Simulation summary

At the r²SCAN level, orthorhombic FHLa2SeTe (Imm2) shows a maximum zone-centre vibrational frequency of the computational cell of 936.9 1/cm and an enthalpy of mixing ΔH_mix from the P-6m2 end members La2TeSeH2 and La2TeSeF2 of 4.244 meV atom⁻¹.
According to GGA-PBEsol, tetragonal InMgYZn2 (I-4m2) has a formation enthalpy of -0.32 eV/atom.
According to WC, tetragonal AgBiMg (P4/nmm) has an electronic DOS in a window of about ±0.2 eV centered on the Fermi energy of 0.194 states/eV per atom, an elastic stiffness constant C11 of 89.07 GPa, an elastic stiffness constant C12 of 24.99 GPa, an elastic stiffness constant C13 of 48.72 GPa, an elastic stiffness constant C33 of 86.43 GPa and an elastic stiffness constant C44 of 7.26 GPa.
According to WC, tetragonal AuGaLa4 (P4/mmm) has an electronic DOS in a window of about ±0.2 eV centered on the Fermi energy of 1.090 states/eV per atom.
According to SevenNet-0 (machine-learned potential), tetragonal Si2Ti2W (P4/mbm) has a G_Hill of 61.45 GPa, a Hill-averaged Young's modulus of 164.7 GPa, an elastic stiffness constant C11 of 274.7 GPa, an elastic stiffness constant C12 of 159.5 GPa, an elastic stiffness constant C13 of 140.6 GPa and an elastic stiffness constant C33 of 177.1 GPa.
At the PET-OMat-S (machine-learned potential) level, Mo2Ru3Ir2Rh (Amm2) shows a minimum optical phonon frequency ω_min at the Γ point (imaginary modes negative) of 107.2 1/cm.
At the DFT-LDA level, hexagonal Cl2FY (P63/mmc) (on the lattice of YFBr2) shows a minimum optical phonon frequency ω_min at the Γ point (imaginary modes negative) of -48.05 1/cm.
At the MACE-MPA-0 (machine-learned potential) level, LiPr2Se3H (Immm) shows an incompressibility of 63 GPa.
At the r²SCAN level, monoclinic Se4SnY2 (C2/m) shows a computed Eg of 1.00 eV.
At the HSE level, trigonal Al4BaO8Sr (P-31m) shows an a-axis length of 5.266 Å, a cell length c of 7.922 Å, a crystal density of 4.023 g/cm^3 and an average nearest-neighbor distance of 1.898 Å.
According to GGA-PBEsol, monoclinic Pb6S5 (C2/m) has an electronic DOS in a window of about ±0.4 eV centered on the Fermi energy of 0.207 states/eV per atom.
According to HSE, TiPd2 (I4/mmm) (+3% uniaxial strain along [100]) (remark: without LO-TO splitting) has a highest phonon wavenumber at q = 0 (without LO–TO splitting) of 215 1/cm.
According to GFN1-xTB (tight binding), hexagonal Co3Si (P63/mmc) (+1.2% uniaxial strain along [0001]) has a minimum optical phonon frequency ω_min at the Γ point (imaginary modes negative) of 111.3 1/cm.
At the GGA-PBEsol level, rhombohedral Lu2N (R-3m) (on the lattice of Sc2N) shows a basal-plane ρλ of 9.660 10⁻¹⁶ Ω m² and a ρ0λ along c of 25.82 10⁻¹⁶ Ω m².
At the GAM level, rhombohedral Pb8SSe3Te4 (R-3m) shows a volume per atom of 35.0 Å³/atom.
At the DFT-LDA level, tetragonal Al4BiNP2 (P-4m2) (on the lattice of Al4NP2Sb) (remark: without LO-TO splitting) shows a highest phonon wavenumber at q = 0 (without LO–TO splitting) of 489 1/cm.
At the r²SCAN level, chalcopyrite AgGaSe2 shows a minimum optical phonon frequency ω_min at the Γ point (imaginary modes negative) of 24.81 1/cm.
At the r²SCAN level, orthorhombic Ba3CaClSbTe2 (Immm) shows a hole effective mass mh* harmonically averaged over directions of 0.407 m_0.
According to SCAN, orthorhombic Al3AsBP3 (Pmm2) (remark: doubtful: it includes the strain energy of another functional's geometry) has a formation enthalpy of -0.43 eV/atom.
At the HSE level, Hf4SnC2Se (P-6m2) shows a volume per atom of 16.6 Å³/atom.
According to HSEsol, monoclinic Se8Sn3V (P2/m) has a computed Eg of 0.00 eV.
At the HSE level, Mg3SSeTe (Imm2) shows a volume per atom of 27.3 Å³/atom.
According to optB88-vdW, tetragonal LaPPd (I41md) has a computed Eg of 0.00 eV.
At the GGA-PBEsol level, hexagonal CsNaS (P-6m2) shows a hole effective mass mh* harmonically averaged over directions of 0.732 m_0, a G_Hill of 10.09 GPa, a Hill-averaged Young's modulus of 26.03 GPa, an elastic stiffness constant C11 of 43.52 GPa and an elastic stiffness constant C12 of 23.16 GPa.